Computed values

MoSi₂ [P4/mmm] by r²SCAN => E_f 0.0 eV/atom [observed: MoSi2 (I4/mmm): formation enthalpy = -130 kJ/mol, or -0.449 eV/atom]
Sc₂YSe₃ [P3̄m1] by MACE-MPA-0 (machine-learned potential) => E_f -1.6 eV/atom
BiSr₂SbO₂S₃ [P1̄], P-1 order with 60% unlike pairs by MACE-MPA-0 (machine-learned potential) => E_f -1.6 eV/atom
InCuMn₂ [F4̄3m] by MS-PBEl (remark: doubtful: it includes the strain energy of another functional's geometry) => E_f 0.0 eV/atom
ordered PtS₁.₂₅Te₀.₇₅ [Pm] by r2SCAN+rVV10 (remark: doubtful: it includes the strain energy of another functional's geometry) => E_f -0.4 eV/atom
ordered Ba₀.₇₅Sr₀.₂₅O [Amm2] by MS1 => E_f -2.6 eV/atom
NbAlO₄ [P2/c] by MACE-MPA-0 (machine-learned potential) => E_f -2.9 eV/atom
Cu4UO5 [I4/m] by GGA-PBEsol => E_f -1.2 eV/atom
TlCu₇ [Fm3̄m] by DFT-LDA => E_f 0.2 eV/atom
BiGa [P2/m] by HSE (remark: doubtful: it includes the strain energy of another functional's geometry) => E_f 0.1 eV/atom
BiMn₂Na₃O₆ [C2] by r²SCAN => E_f -1.8 eV/atom
AlPd₂Mn₂Ti₂Ge [P4̄m2] by r²SCAN => E_f -0.4 eV/atom